DFT results

Calculations on Li₂TaNbO₆ (R-3) with DFT (PBE) yield a bulk modulus of 143 GPa. With DFT (PBEsol), we obtain for KCuS2 (Cmcm) a bulk modulus of 20 GPa. Calculations on NaAgLi₂S₂ (P-4m2) with DFT (PBE) yield a bulk modulus of 42 GPa. With MACE-MPA-0 (machine-learned potential), we obtain for CsRbSnCl₆ (F-43m) a bulk modulus of 8 GPa. Calculations on Mg2Hg3ZnTe6 (Cm) with SevenNet-l3i5 (machine-learned potential) yield a bulk modulus of 35 GPa. With DFT (PBEsol), we obtain for Al₃InP₂As₂ (Pm) a bulk modulus of 74 GPa. Calculations on ordered Zr₀.₅Ti₀.₅Cl₄ (P2) with DFT (LDA) yield a bulk modulus of 19 GPa. With DFT (PBEsol), we obtain for LuScY₂O₆ (Cm) a bulk modulus of 129 GPa. With PET-OMat-S (machine-learned potential), we obtain for Co2NiRhAg4Cu8 (P4mm) a bulk modulus of 133 GPa. Calculations on Ga₂Al₃AsSb₄ (Imm2) with PET-OMAD-S (machine-learned potential) yield a bulk modulus of 53 GPa. Calculations on La₃Sc (Pm-3m) with DFT (PBEsol) yield a bulk modulus of 35 GPa. With EAM (force field), we obtain for L12 Ag₃Au (Pm-3m) a bulk modulus of 113 GPa. Calculations on Al₂CoRu (P4/mmm) with DFT (PBE) yield a bulk modulus of 191 GPa. Calculations on Ta₂NbC₃ (C2/m) with PET-OMAD-S (machine-learned potential) yield a bulk modulus of 298 GPa. Calculations on Zn₂BVAs₄ (I-4) with PET-OMAD-S (machine-learned potential) (remark: doubtful: the cell is unstable against strain in DFT) yield a bulk modulus of 80 GPa. With SevenNet-0 (machine-learned potential), we obtain for WO₃ (P4/nmm) a bulk modulus of 191 GPa. Experimentally, WO3 (P21/c) has a bulk modulus of 27 GPa.